DFT results

MgHgCd2Se4 (I-42m) | r2SCAN+rVV10 | shear modulus: 15 GPa | E: 40 GPa
LaTh2H6 (I4/mmm) | DFT-r2SCAN | net magnetic moment μ: 0.00 μB/atom
KLiMgSbP (P4/nmm) | DFT-r2SCAN | transparency bandwidth above the lowest plasmon energy: 0.58 eV | spectral width of the hyperbolic region: 2.11 eV | C* (CIE L*C*h): 60 | color coordinate L*: 76 | CIELAB red–green component: -1 | CIELAB yellow-blue coordinate b*: 60
MnNi2 (I41/amd) | DFT-r2SCAN | volumetric mass density: 8.29 g/cm³ | E_hull (compound itself excluded from the hull): 40 meV atom⁻¹ | cohesive energy E_c: 4.37 eV atom⁻¹ | electronic DOS g(E_F): 0.51 per eV per atom